compound; symmetry; theory; result
Bi2MnTe4; C2/m; r2SCAN+rVV10; "elastic constant (C11) 56.6 GPa; elastic constant (C12) 26.5 GPa; elastic constant (C13) 18.4 GPa; elastic constant (C22) 66.5 GPa; elastic constant (C23) 17.2 GPa; elastic constant (C33) 42.0 GPa"
monoclinic At₂Hg₅; C2/m, #12; r2SCAN+rVV10; mean electron effective mass 0.14 electron masses
rhombohedral silver cobalt selenide (AgCoSe₂); R3m, #160; r2SCAN shifted to the HSE06 gap; "computed onset above band gap 0.85 eV; onset of direct absorption at 10 per μm 1.67 eV; direct absorption at 589 nm 36 per μm; efficiency of an ideal solar cell 0.5 μm thick by direct absorption 10.6 %"
tetragonal F₄NpO; I4/m, #87; r2SCAN+rVV10; sizes of spin moments (with spin-orbit coupling, Np) 0.94 μB
monoclinic francium molybdenum chloride (FrMoCl₆); C2/c, #15; r2SCAN+U+rVV10; net magnetic moment 0.12 μB per atom
triclinic C₁₆H₁₅BrN₂OS₂; P-1, #2; r2SCAN+rVV10; "energy above hull 266 meV/atom; cohesive energy 4.84 eV/atom; density 1.69 g/cm³"
Ca3Ag2Si4O14; C2/c; r2SCAN; mean electron effective mass 11.00 electron masses
orthorhombic intermetallic Sc₅MgIn₄; Pmmm, #47; r2SCAN; "field gradient Vzz (Mg) 0.83 ×10²¹ V/m²; field gradient's asymmetry (Mg) 0.01; quadrupole coupling size (Mg) 4.00 MHz; highest NQR line (Mg) 1.20 MHz"
ZrRhAs; Pnma; r2SCAN; "nearest neighbours (Rh–As) 2.50 Å; nearest neighbours (Zr–As) 2.77 Å"
GaTi5S8; C2/m; r2SCAN; states at the Fermi level 0.42 per eV per atom
hexagonal intermetallic TaCoRu; P6₃/mmc, #194; r2SCAN; "plasma frequency 3.94 eV; rms Fermi velocity 3.64 ×10⁵ m/s; resistivity times mean free path 13.4 ×10⁻¹⁶ Ω m²; lowest plasma frequency 3.72 eV; highest plasma frequency 4.33 eV; resistivity times mean free path along best axis 12.6 ×10⁻¹⁶ Ω m²"
YMg4Ag5; P4/mmm; r2SCAN; "width of hyperbolic range 0.00 eV; mean interband ε2 from 800 to 2500 nm 23"
cubic sodium thallium iridium fluoride (NaTl₂IrF₆); Fm-3m, #225; r2SCAN+SOC; "valence split off energy 0.73 eV; valence spin splitting 0.00 meV; valence spin splitting coefficient α 0.00 eV Å; conduction spin splitting 0.00 meV; conduction spin splitting coefficient α 0.00 eV Å"
hexagonal intermetallic Y₃Mg₃CuZn₂; P-62m, #189; r2SCAN; "reflectance (450 nm) 55 %; reflectance (550 nm) 66 %; reflectance (633 nm) 71 %; reflectance (650 nm) 70 %"
tetragonal intermetallic La₂Ni₂Ga; P4/mbm, #127; r2SCAN; formation energy -0.41 eV per atom
orthorhombic AuBaSSe₂Y; Cmcm, #63; r2SCAN+rVV10 shifted to the HSE06 gap; "refractive index at 589 nm (along a) 2.94; refractive index at 589 nm (along b) 2.85; refractive index at 589 nm (along c) 2.91"
tetragonal yttrium palladium boride (YPd₃B); P4mm, #99; r2SCAN; "mean Bader basin volume (Y) 14.2 Å³; mean Bader basin volume (Pd) 18.5 Å³; mean Bader basin volume (B) 8.2 Å³"
orthorhombic intermetallic Ba₂In₅Sn₃; Ibam, #72; r2SCAN; "mean Bader charge (Ba) 1.31 e; mean Bader charge (In) -0.19 e; mean Bader charge (Sn) -0.56 e"
hexagonal intermetallic La₅InAl₅; P-6m2, #187; r2SCAN; "interband ε2 (0.5 eV) 65; interband ε2 (0.75 eV) 44; interband ε2 (1 eV) 40; interband ε2 (1.25 eV) 37; interband ε2 (1.5 eV) 30; interband ε2 (2 eV) 24"
orthorhombic intermetallic WNi₂Rh; Pmmn, #59; r2SCAN; computed band gap 0.00 eV
NdCo2B2; I4/mmm; r2SCAN; "quadrupole coupling size (B) 0.922 MHz; highest NQR line (B) 0.461 MHz"
orthorhombic intermetallic SrLaPd₁₀; Pmmm, #47; r2SCAN; "quadrupole coupling size (La) 49.4 MHz; highest NQR line (La) 10.6 MHz"
orthorhombic AsNbO₄; Pnna, #52; r2SCAN shifted to the HSE06 gap; "refractive index at long wavelengths 2.22; electronic permittivity 4.92; refractive index at 589 nm 2.30; birefringence at long wavelengths 0.181; birefringence at 589 nm 0.198; Abbe number 21"
orthorhombic intermetallic KBaHg₄; Imm2, #44; r2SCAN; "mean Bader charge (K) 0.74 e; mean Bader charge (Ba) 1.29 e; mean Bader charge (Hg) -0.51 e"